With PBEsol, we obtain for rhombohedral As2MgSn2 (R-3m) a density of states within about 0.2 eV of the Fermi level of 0.253 states/eV per atom.

Calculations on the tetragonal CoFeMn2 (100) surface (I-4m2) (3.5 Å thin film) with HSE06 yield a density of states within about 0.2 eV of the Fermi level of 0.170 states/eV per atom, a spin polarisation near the Fermi level of 16.86 % and a largest spin moment on one atom of 4.152 μB.